{"formula": "Yb-Au-Bi compound YbAuBi", "sg": "P6₃mc, #186", "xc": "r2SCAN+rVV10", "electrons per atom (filled shells, Yb 5d)": 1.8, "electrons per atom (filled shells, Yb 4f)": 13.8, "band centre from the Fermi level (filled shells, Yb 4f) [eV]": -0.48, "electrons per atom (filled shells, Au 5d)": 9.6, "band centre from the Fermi level (filled shells, Au 5d) [eV]": -5.51, "electrons per atom (filled shells, Bi 6s)": 1.6}
{"formula": "C₁₈H₁₄ClNO₃", "sg": "P2₁, #4", "xc": "r2SCAN+rVV10", "nearest neighbours (C–H) [Å]": 1.08, "nearest neighbours (C–O) [Å]": 1.20, "nearest neighbours (C–N) [Å]": 1.37, "nearest neighbours (C–C) [Å]": 1.38, "nearest neighbours (C–Cl) [Å]": 1.73}